First-principles data

Crystal; Symmetry; Case; Functional; Remark; Result
Ti; P63/mmc; randomly placed interstitial H atoms, 3.1 per 100 lattice sites; r2SCAN on PBEsol geometries; -; density of states at the Fermi level 0.85 states/(eV atom)
amorphous InGaZnO4 (cooled at 270 K/ps); -; "O atom (bonded to 3 In and 1 Zn; to 4 In and 1 Zn without the defect; 3.42 Å from the defect) at interstitial H (charge -1; as a hydroxyl; nearest metals Zn at 2.4 Å, Zn at 2.5 Å, In at 2.7 Å, In at 2.8 Å and Ga at 3.2 Å)"; LAK on r2SCAN geometries; "such values missed their lab check; a learned potential made the glass; metals trap two of the electrons, and in HSE06 such forms are almost never as stable as charge +1"; ¹⁷O NMR quadrupolar coupling parameter C_Q 3.95 MHz
the aqueous cleavage of the Si-O bond of Si(OSiH3)2F-OSiH3 (a cluster model of SiO2) by HF2⁻; -; 3 further explicit waters, etchant at 1 mol/L, associative path; LC-ωPBE-D3(BJ)/SMD//B3LYP-D4; this method missed its lab check; free energy of the product complex with respect to the isolated reactants at 25 °C 16.1 kJ mol⁻¹
O vacancy with added N near the amorphous Al₂O₃/amorphous InGa₃Zn₂O₈ interface; -; 0.4 Å into the amorphous Al2O3 from interface 2; r2SCAN meta-GGA; "one site in one model; a metastable level in HSE06; the same calculation in HSE06 missed its lab check"; (0/-1) charge transition level above the VBM of amorphous InGa₃Zn₂O₈ 0.99 eV
clean (0001) facet of Ru; -; "tricarbonyl(trimethylenemethane)ruthenium adsorbed on a full inhibitor layer of pivalic acid (bound by tBuCOOH → C5H9O2* + ½ H2; 3.8 per nm²), 1.57 nm² cell"; rev-vdW-DF2//r2SCAN+rVV10; not checked against measurements; molecular adsorption energy (negative if bound) -0.50 eV
amorphous In-Ga-Zn-O (In:Ga:Zn = 5:1:3); -; In atom (bonded to 6 O at 2.15 to 2.26 Å), defect-free, quenched sample 1; LAK on r2SCAN geometries; "such values missed their lab check, which had only other elements; a learned potential made the glass"; quadrupole coupling constant C_Q of ¹¹⁵In -97 MHz
PhSH adsorbed on dried amorphous SiO2, with strained, exposed Si and 1.4 free OH per nm²; -; coverage 0.69 per nm², intact; HSE06-D3//r2SCAN+rVV10; "the same calculation in r2SCAN+rVV10 missed its lab check; one small patch, and a learned potential made the glass; the surface is metastable, as it has a lower form"; adsorbate binding energy Eb (more negative = stronger binding) -1.24 eV
TiHF₂ + F⁻ channel of DEA to gaseous TiHF₃; -; -; PBE0-D3(BJ)//ωB97X-D3(BJ); not checked against measurements; thermochemical onset at 0 K 2.60 eV
Si; -; C–S defect pair (Cᵢ–S(Si)), net spin 1 μB at charge +1 and 0 μB at charge 0; DD-r2SCAN; the same atoms are lower as another defect; "(+/0) donor level above the valence band 0.17 eV; (+/0) donor level below the conduction band 0.97 eV"
HfO₂; -; knocked-on hafnium atom, monoclinic baddeleyite structure, axes a < b < c, β = 99°, bonded to 7 O, 192-atom cell at 0 K, kicked about 3° off [100], 33° from pointing at a bonded neighbour, on a line that passes 1.1 Å from the O atom 1.7 Å ahead; r2SCAN molecular dynamics; -; peak kinetic energy of any non-PKA atom (42.8 eV recoil) 3.0 eV
Dy-doped m-HfO₂ (P21/c), 18.8 cat% Dy, with 4.69% compensating O vacancies; -; stress-free, one quasi-random Hf26Dy6O61 cell; DFT (PBEsol); -; "tr(ε^S)/3 (static, relative) 17.6; smallest principal component of the clamped static dielectric tensor 15.7; middle eigenvalue of the static dielectric tensor at fixed strain 18.1; largest principal static εr at constant strain 19.2"
amorphous indium gallium oxide with an atomic In:Ga ratio of 3:1; -; "O atom (of a hydroxyl; neighbours In at 2.15 Å (which has 5 O), In at 2.19 Å (5 O); H at 0.982 Å; 0.98 Å from the defect) at interstitial H (charge -1; as a hydroxyl; nearest metals In at 2.7 Å, In at 2.7 Å, In at 2.7 Å, Ga at 2.8 Å and In at 3.2 Å)"; r2SCAN ΔSCF; "a learned potential made the glass; metals trap two of the electrons, and in HSE06 such forms are almost never as stable as charge +1; includes a lasting rearrangement of the glass; without the cell's charged background, about 0.2 eV higher per unit of positive charge"; O 1s binding energy relative to the average for oxygen in the defect-free film 1.32 eV
gas-phase reaction RhCl(CO)2 + H2 → RhH(CO)2 + HCl; -; -; ωB97M-V//PBE0-D3(BJ); "not checked against measurements; the saddle lies below the separated products; a lower saddle may have been missed; oxidative addition wasn't searched"; "one-step enthalpic barrier at 298 K, measured from the isolated reactants 25.1 kJ mol⁻¹; one-step Gibbs free energy barrier at 298 K and 1 bar relative to the separated reactants 57 kJ mol⁻¹; one-step Gibbs free energy barrier at 500 K and 1 bar relative to the separated reactants 80 kJ mol⁻¹; one-step Gibbs free energy barrier at 700 K and 1 bar relative to the separated reactants 103 kJ mol⁻¹"
O vacancy with added 2 H near the interface of amorphous HfO2 on monolayer WSe2; -; 2.0 Å into the amorphous HfO2 from interface 1; HSE06+D3(BJ); one site in one model; net spin moment, q = +2 0.00 Bohr magnetons
elementary step cyclo[CCCH(O)CHCHCH]* + O* -> cyclo[CCCCH(O)CHCH]* + OH* on the Mo(321) surface; -; -; optB88-vdW//rev-vdW-DF2; the same calculation in rev-vdW-DF2 missed its lab check; activation energy relative to the separately adsorbed reactants 1.96 eV
gaseous Sc(N(CH3)2)3; -; -; ωB97X-D3(BJ); -; permanent electric dipole moment (μ) 0.02 D